RPBE//rev-vdW-DF2 gives the reaction Mo(N(CH3)2)2* + O* → Mo(CH3NCH2)(N(CH3)2)* + OH* on Mo(321) (remark: this method puts whole depositions too far uphill) a ΔE of reaction with adsorbates at infinite separation of -0.24 eV. RPBE//rev-vdW-DF2 gives the elementary step CH3CHCH* + * → CH3CCH* + H* on Ru(10-15) (remark: not checked against measurements) a ΔE of reaction with adsorbates at infinite separation of -0.72 eV. rev-vdW-DF2//r2SCAN+rVV10 predicts that the reaction O-H* + Hf(MeCp)2Me(OMe) → O-Hf(MeCp)2(OMe)* + CH4 (Hf(MeCp)2Me(OMe) = methoxo(methyl)bis(methylcyclopentadienyl)hafnium) on β-Si3N4(0001) with 6.0 OH and 6.0 NH per nm² (1.50 nm² cell) (remark: not checked against measurements; the slab has a lower form) has a ΔE_rxn (separated reactants → adsorbed products) of -2.34 eV, an overall reaction energy, separated reactants to separated products of -2.17 eV, an E(separated products) − E(separated reactants), with the surface annealed of -2.24 eV and a reaction energy for desorption of the gaseous product of 0.17 eV. r2SCAN+rVV10//rev-vdW-DF2 gives the reaction of adsorbed AlH3Cl with adsorbed IrCl2 to form adsorbed AlH2Cl and IrHCl2 on Ir(111) (remark: this method puts whole depositions too far uphill; a bond is so stretched that an adsorbate may be little more than its pieces) a ΔE of reaction with adsorbates at infinite separation of -0.08 eV. HSE06-D3(BJ)//r2SCAN+rVV10 gives the reaction O-H* + Ru(EtCp)2 → O-Ru(EtCp)* + EtCpH (Ru(EtCp)2 = bis(ethylcyclopentadienyl)ruthenium) at a full inhibitor layer of butyl(dimethylamino)dimethylsilane (bound by SiMe2(nBu)(NMe2) + H* → SiC6H15* + C2H7N; 2.1 per nm²) on a-SiO2 slab with 4.1 surface OH per nm² (surface cell area 1.45 nm²) (remark: not checked against measurements; one patch of a glass that a learned potential made; the separated products may be too high; the slab has a lower form) an overall reaction energy, separated reactants to separated products of 2.36 eV. RPBE//rev-vdW-DF2 gives the reaction TiCpCl3* + SiCl3* → TiCpCl2* + SiCl4* on Si-terminated C54-TiSi2(111) (remark: this method puts whole depositions too far uphill) a ΔE of reaction with adsorbates at infinite separation of 0.43 eV. optB88-vdW//rev-vdW-DF2 predicts that surface decomposition of CH3NH2* to CH3NH* + H* on the Al termination of RuAl(100) (remark: not checked against measurements; the program warned about an electronic state) has a ΔE of reaction with adsorbates at infinite separation of -0.39 eV. HSE06-D3(BJ)//r2SCAN+rVV10 predicts that the reaction BH* → B* + H* (decomposition of an adsorbed fragment; the group's H moves to a surface Si atom that is two bonds from its site) bridging the two atoms of one dimer (Si and Si) on otherwise clean Si0.5Ge0.5(001)-2×1, strained to the lattice of Si (−2.0%) (2.36 nm² cell) (remark: not checked against measurements; one random arrangement of the alloy) has a ΔE_rxn of 0.66 eV and a best-site reaction energy to the product, among the sites sampled of 0.55 eV. r2SCAN+rVV10//rev-vdW-DF2 predicts that the decomposition Al(CH3)3I* → Al(CH3)3* + I* over Al-terminated γ-TiAl(110) (remark: this method puts whole depositions too far uphill; the slab's lower magnetic state isn't used) has a ΔE of reaction with adsorbates at infinite separation of -0.47 eV. PBE0-D3(BJ) on r2SCAN+rVV10 geometries predicts that the reaction Si-N + H2O → Si-OH + H-N of one molecule with one Si-N bond in amorphous SiOCN with 11% H (modelled as Si40O40N18C10H14) (at one 1.72 Å bond picked as typical, with the attacked Si bonded to 2 O and 2 N, and the leaving N to 3 Si at angles of 122° and 127° to the bond) (remark: the same calculation in r2SCAN+rVV10 missed its lab check on reaction energies; the glass is a bond-switching model; the attacked bond doesn't fully break) has a reaction energy ΔE referenced to the isolated molecule and the bare glass, negative if favorable of 1.14 eV. optB88-vdW//r2SCAN+rVV10 gives the reaction O-H* + Ru(EtCp)2 → O-Ru(EtCp)* + EtCpH (Ru(EtCp)2 = bis(ethylcyclopentadienyl)ruthenium) at a full inhibitor layer of 3-hexyne (bound by hexyne + H* → C6H11*; 2.5 per nm²) on amorphous HfO2 with 6.7 OH per nm² (1.19 nm² cell) (remark: not checked against measurements; one patch of a glass that a learned potential made) an overall reaction energy, separated reactants to separated products of 1.48 eV. RPBE//rev-vdW-DF2 predicts that the reaction Mo((CH3)3CNH)((CH3)3CN)(NH2)* → Mo((CH3)3CNH)((CH3)3CN)(NH)* + H* on Mo/N-terminated β-Mo2N(001) (remark: this method puts whole depositions too far uphill; the program warned about an electronic state) has a ΔE of reaction with adsorbates at infinite separation of -0.22 eV. optB88-vdW//rev-vdW-DF2 gives CF2C(O)CC(CF3)O* dissociation into CC(CF3)O* and CF2CO* on Rh(211) (remark: not checked against measurements) a ΔE of reaction with adsorbates at infinite separation of -0.60 eV. RPBE//rev-vdW-DF2 predicts that breakdown of Al(CH3)2Br already adsorbed on Al/Sc-terminated Al3Sc(111) into Al(CH3)Br* and CH3* (remark: this method puts whole depositions too far uphill) has a ΔE of reaction with adsorbates at infinite separation of -0.08 eV. r2SCAN+rVV10//rev-vdW-DF2 gives Al(CH3)2I* dissociation to Al(CH3)I* + CH3* on Al3Ta(110)-Al (remark: this method puts whole depositions too far uphill) a ΔE of reaction with adsorbates at infinite separation of 0.34 eV. RPBE//rev-vdW-DF2 gives surface decomposition of CH3NH2* to CH2NH2* + H* on the Si termination of TaSi2(10-12) (remark: not checked against measurements) a ΔE of reaction with adsorbates at infinite separation of 0.00 eV. rev-vdW-DF2 gives the reaction NH3* + O* → NH2* + OH* on Ni(111) (remark: not checked against measurements) a ΔE of reaction with adsorbates at infinite separation of 0.24 eV. rev-vdW-DF2 predicts that the reaction HI* + O* → OH* + I* on Al-terminated θ-CuAl2(001) (remark: not checked against measurements) has a ΔE of reaction with adsorbates at infinite separation of -0.76 eV. rev-vdW-DF2//r2SCAN+rVV10 predicts that the reaction [CH2O]* + Mo(PhEt)2 → [CH2O]Mo(PhEt)* + PhEt (Mo(PhEt)2 = bis(ethylbenzene)molybdenum) at a full inhibitor layer of trimethoxy(propyl)silane (bound by Si(nPr)(OMe)3 → SiC5H13O2* + CH2O* + ½ H2; 2.0 per nm²) on clean (110) surface of tungsten (surface cell area 1.48 nm²) (remark: not checked against measurements) has an overall reaction energy, separated reactants to separated products of 1.42 eV. rev-vdW-DF2//r2SCAN+rVV10 predicts that the reaction O-H* + MoO2(acac)2 → O-MoO2(acac)* + Hacac (MoO2(acac)2 = bis(acetylacetonato)dioxomolybdenum) on a-WO3 with 4.1 OH/nm² (W native oxide model) (surface cell area 1.46 nm²) (remark: not checked against measurements; one patch of a glass that a learned potential made) has an overall reaction energy, separated reactants to separated products of -0.76 eV. optB88-vdW//rev-vdW-DF2 predicts that CH3NCH* dissociation to CH3N* + CH* on Al3Ti(110)-Al (remark: not checked against measurements) has a ΔE of reaction with adsorbates at infinite separation of -1.06 eV. PBE0-D3(BJ) on r2SCAN+rVV10 geometries gives the reaction Si-O + HCl → Si-Cl + H-O of one molecule with one Si-O bond in methylated silica glass (SiCOH) with three Si atoms per methyl group (simulation cell Si30C10O55H30) (for one representative 1.62 Å Si–O bond, attacked Si coordinated by 4 O, leaving O by 2 Si, Si–O–Si angle 137°) (remark: the same calculation in r2SCAN+rVV10 missed its lab check on reaction energies; the glass is a bond-switching model) a reaction energy ΔE referenced to the isolated molecule and the bare glass, negative if favorable of 1.10 eV. r2SCAN+rVV10//rev-vdW-DF2 predicts that surface decomposition of SiF3* to SiF2* + F* on the Si termination of CoSi2(111) (remark: not checked against measurements) has a ΔE of reaction with adsorbates at infinite separation of 0.50 eV. RPBE//rev-vdW-DF2 predicts that the splitting of surface-bound SiClN(C(CH3)(NCH3))(CH3) into surface-bound SiN(C(CH3)(NCH3))(CH3) and one chlorine adatom on the NiSi(111) face terminated by both nickel and silicon (remark: not checked against measurements) has a ΔE of reaction with adsorbates at infinite separation of -1.31 eV.